First-principles data

formula  case  theory  remark  result
clean Si-Co-Si trilayer-terminated CoSi2(111)  Cl atom (bonded to Si and Co of the surface) of reacted GaCl3 (split into Cl2Ga (on Co and Si) and Cl (on Co and Si)), adsorption density 0.91 nm⁻²  r2SCAN+rVV10  other products may be lower  bond length Cl-Si (to the surface) 2.16 Å; bond length Cl-Co (to the surface) 2.40 Å; height above the adsorbate-free surface's top heavy atom 1.7 Å
fluorinated m-HfO2(001) with 7.6 bridging F/nm²  Cl atom (in Cl3Si; bonded to Si, and to Hf of the surface) of reacted SiCl4 (split into Cl3Si (on Hf and O) and Cl (on Hf)), adsorption density 0.95 nm⁻²  r2SCAN+rVV10  one of several forms of this termination; the surface is metastable, as it has a lower form; other products may be lower  bond length Cl-Si 2.09 Å; bond length Cl-Hf (to the surface) 2.81 Å; height above the adsorbate-free surface's top heavy atom 1.4 Å
OH- and H-passivated Ge(100)-2×1 (one of each per dimer, OH lining one side of the row and H the other)  Cl atom (in Cl3Si; bonded to Si; one of 3 alike) of reacted SiHCl3 (split into Cl3HOSi (with OH from the slab, with no bond to the surface) and H (on Ge)), adsorption density 0.78 nm⁻²  r2SCAN+rVV10  other products may be lower  bond length Cl-Si 2.04 Å; height above the adsorbate-free surface's top heavy atom 2.1 Å
hydroxylated wurtzite ZnO(0001), with 5.6 bridging OH per nm²  Cl atom (bonded to Si; accepting an H bond from O) of intact adsorbed SiHCl3, coverage 0.92 per nm²  r2SCAN+rVV10  the slab has an unscreened polarization field; at best metastable, as a reacted form is lower; a bond of the surface opens  bond length Cl-Si 2.19 Å; hydrogen-bond length from H to its acceptor (accepted from O) 2.28 Å; height above the adsorbate-free surface's top heavy atom 3.0 Å